Simulation summary

[HSE06] La3CuO6(110) slab (space group P2/m), thickness t = 9.5 Å: computed band-gap energy = 2.28 eV
[MGGAC] stibnite Sb2S3 (space group Pnma), As substituting for S (3-fold site), 1 in 24: computed maximum bandgap in the neighbourhood of the Fermi energy = 1.528 eV, computed energy of the lowest unoccupied state relative to the highest occupied state = 0.000 eV; vs lab value: undoped Sb2S3 (Pnma): band gap 1.7 eV (0 K)